First-principles data

At the r2SCAN level, hexagonal Mg₆RhGa₂ (space group P6̄2m) shows a volume per atom of 18.7 Å3/atom.
At the r²SCAN+U level, monoclinic TiMoF₆ (space group C2/m) shows a magnetic moment of 0.00 μB per atom.
At the r²SCAN+rVV10 shifted to the HSE06 gap level, orthorhombic CsRbP₃ (space group Fmmm) shows a zero-frequency electronic refractive index of 2.44, an ε_inf of 5.95, a refractive index at 589 nm of 3.33, a long-wavelength refractive-index anisotropy of 0.623, a birefringence (λ = 589 nm) of 1.932 and a threshold energy for direct absorption of 1 per micrometer of 1.75 eV.
According to r²SCAN+rVV10, K4Os2OCl10 (space group I4/mmm) has a hole effective mass in the ab plane of 1.6 m_0.
At the r²SCAN+rVV10 level, triclinic C₁₁H₁₀CdN₂O₅ (space group P1̄) shows a Vzz at the Cd nucleus of -12.1 ×10²¹ V/m² and a ηQ(Cd) of 0.03.
According to r2SCAN, CoRhZnSn (space group F-43m) has a ⟨V_Bader⟩(Co) of 12.6 Å3, a ⟨V_Bader⟩(Rh) of 17.6 Å3, a ⟨V_Bader⟩(Zn) of 11.5 Å3 and a ⟨V_Bader⟩(Sn) of 15.9 Å3.
According to r2SCAN, tetragonal FeRuSi₂ (space group P4/mmm) has an orbital-resolved DOS at EF for Fe 3d (eV⁻¹ per Fe atom) of 0.32, an orbital-resolved DOS at EF for Ru 4d (eV⁻¹ per Ru atom) of 0.12 and an orbital-resolved DOS at EF for Si 3p (eV⁻¹ per Si atom) of 0.054.
According to r2SCAN, trigonal MnFe₅Ge₃ (space group P3̄1m) has a d ln μ/d ln V of the magnetic moment μ of 1.15 and an inverse volume compressibility of 112 GPa.
According to r2SCAN, Pd2AgSn8 (space group C2/m) has a DOS at the Fermi level (SOC included) of 0.41 per eV per atom.
At the r²SCAN+U level, triclinic Na₂Co(CO₃)₂ (space group P1̄) shows a volume per atom of 10.4 Å3/atom.
According to r²SCAN shifted to the HSE06 gap, tetragonal GdBiCu₂O₂S₂ (space group P4mm) has a zero-frequency electronic refractive index of 2.80, an ε_inf of 7.82, a refractive index at 589 nm of 3.08, a long-wavelength refractive-index anisotropy of 0.076, a birefringence (λ = 589 nm) of 0.050 and a threshold energy for direct absorption of 1 per micrometer of 1.77 eV.
According to r²SCAN+U, tetragonal K₂CeReO₆ (space group P4mm) has an E_hull of 67 meV/atom and a volumetric mass density of 5.50 g/cm³.
According to r²SCAN+rVV10, monoclinic Ba₄BiAsCl₂ (space group P2/m) has an E_hull of 62 meV/atom, an atomization energy per atom of 4.06 eV per atom, a volumetric mass density of 4.95 g/cm³ and a SOC-corrected formation energy of -1.918 eV per atom.
At the r²SCAN+rVV10 shifted to the HSE06 gap level, monoclinic C₁₁H₇BF₉N₃ (space group P2₁) shows a refractive index n at 21° from [100] (λ = 589 nm) of 1.50, a b-axis refractive index at 589 nm of 1.63 and a refractive index at 589 nm at 32° to the c axis of 1.76.
According to r2SCAN, cubic NbCo₇ (space group Fm3̄m) has a Nb 4d electron count per atom (filled states) of 4.4, an occupied Nb 4d band center relative to the Fermi level of -3.83 eV, a Co 3d electron count per atom (filled states) of 7.8 and an occupied Co 3d band center relative to the Fermi level of -2.75 eV.
According to HSE06, tetragonal K₂CuAuBr₆ (space group I4/mmm) has a calculated electronic band gap of 0.61 eV.